At the RPBE level, the (101) facet of orthorhombic UNi2Zn3 [No. 44] (remark: on the Zn side of (101), nearest to U and Zn, at a higher saddle than the lowest, with the bond at 1.19 Å) shows a transition-state energy E_TS for dissociative adsorption of N2 with the RPBE functional of 1.19 eV.
At the RPBE level, the (100) facet of cubic La4AlTe3 [No. 221] (remark: on the La2AlTe side of (100), next to La, at a higher saddle than the lowest, with the bond at 1.17 Å) shows a transition-state energy E_TS for dissociative adsorption of N2 with the RPBE functional of 0.21 eV.
At the RPBE level, the (100) facet of orthorhombic Mn2FeOs2Ir [No. 51] (remark: on (100), next to Ir, Mn and Os, at a higher saddle than the lowest, with the bond at 1.74 Å) shows a transition-state energy E_TS for dissociative adsorption of N2 with the RPBE functional of 1.41 eV.
According to RPBE, the (210) facet of orthorhombic WCoB [No. 62] (remark: on (210), next to Co and W, at a higher saddle than the lowest, with the bond at 1.24 Å) has a transition-state energy E_TS for dissociative adsorption of N2 with the RPBE functional of 0.91 eV.
At the RPBE level, the (0001) surface of Zn6Al10B [R3m] (remark: on the ZnAl3 side of (0001), next to Al and Zn, at a higher saddle than the lowest, with the bond at 1.77 Å) shows a transition-state energy E_TS for dissociative adsorption of N2 with the RPBE functional of 1.88 eV.
At the RPBE level, the (10-12) surface of Zr2Co3Ga [P63/mmc] (remark: on (10−12), next to Co and Zr, at a higher saddle than the lowest, with the bond at 1.34 Å) shows a transition-state energy E_TS for dissociative adsorption of N2 with the RPBE functional of -0.06 eV.